ZrWSn2Se8 [C2/m] by r2SCAN meta-GGA => energy of formation -0.63 eV per atom
Li2CuGe [F-43m] by DFT (PBE) => energy of formation -0.33 eV per atom
In2MnAlO6 [P-3m1], (2,2) superlattice by RPBE (remark: doubtful: it includes the strain energy of another functional's geometry) => energy of formation -1.76 eV per atom
Mn2CuCoGe2 [P-6m2] by DFT (PBEsol) (remark: doubtful: it includes the strain energy of another functional's geometry) => energy of formation -0.08 eV per atom
AuCuSn [I4/mmm] by DFT (PBEsol) => energy of formation -0.13 eV per atom
MgCdSi2As2P2 [C2], (1,1) superlattice by WC (remark: doubtful: it includes the strain energy of another functional's geometry) => energy of formation -0.25 eV per atom
RhNiCu [Imm2] by DFT-LDA (remark: doubtful: it includes the strain energy of another functional's geometry) => energy of formation 0.11 eV per atom
In6N2P2SbAs [P3m1], 2 + 2 superlattice by DFT (PBEsol) => energy of formation 0.11 eV per atom
K2TlInO2Se2 [Pmm2], (1,1) superlattice by SevenNet-0 (machine-learned potential) => energy of formation -0.94 eV per atom
NbOS, freestanding sheet by MACE-MPA-0 (machine-learned potential) (remark: doubtful: it includes the strain energy of another functional's geometry) => energy of formation -1.50 eV per atom
Re6GaIr [P4/mmm], 1 + 1 superlattice by r2SCAN meta-GGA => energy of formation 0.10 eV per atom
CuIr [P4/mmm], (1,1) superlattice by DFT (PBE) => energy of formation 0.27 eV per atom
NbWSe4 [P-6m2] by r2SCAN meta-GGA (remark: doubtful: it includes the strain energy of another functional's geometry) => energy of formation -0.74 eV per atom
Y2Fe2CuNi6Pt [P-6m2], (2,2) superlattice by MACE-MPA-0 (machine-learned potential) => energy of formation -0.30 eV per atom
TaNbC2 [P-3m1] by DFT (PBE) => energy of formation -0.57 eV per atom
WSe2, freestanding sheet by DFT-LDA => energy of formation -0.57 eV per atom
CsRbAu2Te2 [Pmm2], (1,1) superlattice by PET-OMat-S (machine-learned potential) (remark: doubtful: it relaxed to a cell whose proportions differ from the given one's by over 8%) => energy of formation -0.72 eV per atom
Mg3Zn3S2Se4 [P-4m2], (1,1) superlattice by DFT (PBEsol) => energy of formation -0.98 eV per atom
TaSe2, freestanding sheet by r2SCAN+rVV10 => energy of formation -0.85 eV per atom
SnGeSeTe [Pmc21] by DFT-LDA (remark: doubtful: it includes the strain energy of another functional's geometry) => energy of formation -0.17 eV per atom
Ga2AlAs3 [P3m1] by revPBE (remark: doubtful: it includes the strain energy of another functional's geometry) => energy of formation -0.39 eV per atom
NiPtFe2 [P4/mmm], (3,3) superlattice by DFT (PBE) (remark: doubtful) => energy of formation -0.12 eV per atom
AlSbO3 [Pm-3m] by PBEsol+D3(BJ) => energy of formation -2.08 eV per atom
Ni4PtGeSi2 [Pmm2], (1,1) superlattice by DFT (PBE) => energy of formation -0.30 eV per atom